Calculated properties

Sc₂ZrNiCu₂In₃ [Amm2]
functional: DFT-r2SCAN
Vzz(Sc): -0.84 ×10²¹ V/m²
η of the EFG at Sc: 0.33
modulus of the scandium nuclear quadrupole coupling e²Qq/h: 4.48 MHz
highest-frequency Sc NQR line: 0.949 MHz
Vzz(Zr): 2.13 ×10²¹ V/m²
η of the EFG at Zr: 0.43

NaIn(AsO₄)F [C2/c]
functional: DFT-r2SCAN
Vzz(F): 8.89 ×10²¹ V/m²
η of the EFG at F: 0.55

C₁₄H₁₄BrNO [P1̄]
functional: r²SCAN+rVV10
Vzz(O): -14.8 ×10²¹ V/m²
η of the EFG at O: 0.79
modulus of the oxygen nuclear quadrupole coupling e²Qq/h: 9.14 MHz
highest-frequency O NQR line: 2.50 MHz
Vzz(N): -2.22 ×10²¹ V/m²
η of the EFG at N: 0.28

InAlS₂ [C2/m]
functional: r²SCAN+rVV10
Vzz(In): 13.7 ×10²¹ V/m²
η of the EFG at In: 0.25
modulus of the indium nuclear quadrupole coupling e²Qq/h: 255 MHz
highest-frequency In NQR line: 42.4 MHz
Vzz(Al): -0.82 ×10²¹ V/m²
η of the EFG at Al: 0.77

LaAg2Sn [P63/mmc]
functional: DFT-r2SCAN
Vzz(La): 2.54 ×10²¹ V/m²
η of the EFG at La: 0.00
modulus of the lanthanum nuclear quadrupole coupling e²Qq/h: 12.7 MHz
highest-frequency La NQR line: 2.72 MHz
Vzz(Ag): 0.28 ×10²¹ V/m²
η of the EFG at Ag: 0.00

SrNiUSe₃ [Cmcm]
functional: DFT-r2SCAN
Vzz(Sr): 2.83 ×10²¹ V/m²
η of the EFG at Sr: 0.52
modulus of the strontium nuclear quadrupole coupling e²Qq/h: 20.9 MHz
highest-frequency Sr NQR line: 3.40 MHz
Vzz(Ni): -1.98 ×10²¹ V/m²
η of the EFG at Ni: 0.03

CaLuAgS3 [C2/m]
functional: DFT-r2SCAN
Vzz(Lu): 2.20 ×10²¹ V/m²
η of the EFG at Lu: 0.64
modulus of the lutetium nuclear quadrupole coupling e²Qq/h: 186 MHz
highest-frequency Lu NQR line: 38.1 MHz

C₁₀H₇ClN₂O₂ [P2₁]
functional: r²SCAN+rVV10
Vzz(Cl): 35.8 ×10²¹ V/m²
η of the EFG at Cl: 0.16
modulus of the chlorine nuclear quadrupole coupling e²Qq/h: 70.8 MHz
highest-frequency Cl NQR line: 35.5 MHz

Ag6CuCl8 [P-1]
functional: r²SCAN+U+rVV10
Vzz(Cu): -10.7 ×10²¹ V/m²
η of the EFG at Cu: 0.03
modulus of the copper nuclear quadrupole coupling e²Qq/h: 57.1 MHz
highest-frequency Cu NQR line: 28.6 MHz

Ti₃Pd₄Sn [Pmma]
functional: DFT-r2SCAN
Vzz(Sn): 8.47 ×10²¹ V/m²
η of the EFG at Sn: 0.70

defect stannite zinc selenogallate
functional: DFT-r2SCAN
Vzz(Zn): -0.92 ×10²¹ V/m²
η of the EFG at Zn: 0.00
modulus of the zinc nuclear quadrupole coupling e²Qq/h: 2.73 MHz
highest-frequency Zn NQR line: 0.818 MHz
Vzz(Ga): 0.147 ×10²¹ V/m²
η of the EFG at Ga: 0.00

Pd₂NiGa [Fmmm]
functional: DFT-r2SCAN
Vzz(Ni): 3.21 ×10²¹ V/m²
η of the EFG at Ni: 0.93
modulus of the nickel nuclear quadrupole coupling e²Qq/h: 12.6 MHz
highest-frequency Ni NQR line: 7.15 MHz
Vzz(Ga): 1.48 ×10²¹ V/m²
η of the EFG at Ga: 0.33

KCuThSe₃ [Cmcm]
functional: r²SCAN+rVV10
Vzz(K): 0.40 ×10²¹ V/m²
η of the EFG at K: 0.00
modulus of the potassium nuclear quadrupole coupling e²Qq/h: 0.589 MHz
highest-frequency K NQR line: 0.295 MHz
Vzz(Cu): -0.35 ×10²¹ V/m²
η of the EFG at Cu: 0.60

Sr₃MgBr₈ [C222]
functional: r²SCAN+rVV10
Vzz(Mg): -0.32 ×10²¹ V/m²
η of the EFG at Mg: 0.06
modulus of the magnesium nuclear quadrupole coupling e²Qq/h: 1.55 MHz
highest-frequency Mg NQR line: 0.466 MHz

Hf₄InC₂Bi [P6̄m2]
functional: DFT-r2SCAN
Vzz(In): -28.5 ×10²¹ V/m²
η of the EFG at In: 0.00
modulus of the indium nuclear quadrupole coupling e²Qq/h: 531 MHz
highest-frequency In NQR line: 88.5 MHz
Vzz(C): 0.14 ×10²¹ V/m²
η of the EFG at C: 0.00

Cs₃AcBi₂Te₆ [C2/m]
functional: r²SCAN+rVV10
Vzz(Bi): -3.22 ×10²¹ V/m²
η of the EFG at Bi: 0.06
modulus of the bismuth nuclear quadrupole coupling e²Qq/h: 32.9 MHz
highest-frequency Bi NQR line: 5.48 MHz
Vzz(Ac): 9.12 ×10²¹ V/m²
η of the EFG at Ac: 0.15

Sc₂MgRh₄Al [P4/mmm]
functional: DFT-r2SCAN
Vzz(Mg): 0.09 ×10²¹ V/m²
η of the EFG at Mg: 0.00
modulus of the magnesium nuclear quadrupole coupling e²Qq/h: 0.431 MHz
highest-frequency Mg NQR line: 0.129 MHz
Vzz(Rh): -1.11 ×10²¹ V/m²
η of the EFG at Rh: 0.87

SrBeGeO₄ [I4̄]
functional: DFT-r2SCAN
Vzz(O): 8.61 ×10²¹ V/m²
η of the EFG at O: 0.12
modulus of the oxygen nuclear quadrupole coupling e²Qq/h: 5.33 MHz
highest-frequency O NQR line: 1.59 MHz

PbGdCuSe₃ [Cmcm]
functional: r²SCAN+rVV10
Vzz(Cu): 1.08 ×10²¹ V/m²
η of the EFG at Cu: 0.65
modulus of the copper nuclear quadrupole coupling e²Qq/h: 5.73 MHz
highest-frequency Cu NQR line: 3.06 MHz

K₂AgYBr₆ [P2₁/c]
functional: r²SCAN+rVV10
Vzz(K): -0.66 ×10²¹ V/m²
η of the EFG at K: 0.26
modulus of the potassium nuclear quadrupole coupling e²Qq/h: 0.963 MHz
highest-frequency K NQR line: 0.487 MHz
Vzz(Ag): 1.55 ×10²¹ V/m²
η of the EFG at Ag: 0.98

ScHfNi₂Sn₂ [P3m1]
functional: DFT-r2SCAN
Vzz(Sc): -0.41 ×10²¹ V/m²
η of the EFG at Sc: 0.00
modulus of the scandium nuclear quadrupole coupling e²Qq/h: 2.20 MHz
highest-frequency Sc NQR line: 0.472 MHz
Vzz(Hf): 0.23 ×10²¹ V/m²
η of the EFG at Hf: 0.00

SrLaGa₄ [Immm]
functional: DFT-r2SCAN
Vzz(Sr): -2.26 ×10²¹ V/m²
η of the EFG at Sr: 0.12
modulus of the strontium nuclear quadrupole coupling e²Qq/h: 16.7 MHz
highest-frequency Sr NQR line: 2.78 MHz
Vzz(La): -3.78 ×10²¹ V/m²
η of the EFG at La: 0.08

Ba₂HfZrO₆ [Fm3̄m]
functional: DFT-r2SCAN
Vzz(Ba): 0.00 ×10²¹ V/m²
Vzz(Hf): 0.00 ×10²¹ V/m²
Vzz(Zr): 0.00 ×10²¹ V/m²
Vzz(O): -0.63 ×10²¹ V/m²
η of the EFG at O: 0.00
modulus of the oxygen nuclear quadrupole coupling e²Qq/h: 0.393 MHz

Sr₄Y₂Cu₄Fe₂O₁₅ [Fmmm]
functional: r²SCAN+U
Vzz(Cu): -10.1 ×10²¹ V/m²
η of the EFG at Cu: 0.01
modulus of the copper nuclear quadrupole coupling e²Qq/h: 53.9 MHz
highest-frequency Cu NQR line: 26.9 MHz
Vzz(Fe): -6.51 ×10²¹ V/m²
η of the EFG at Fe: 0.49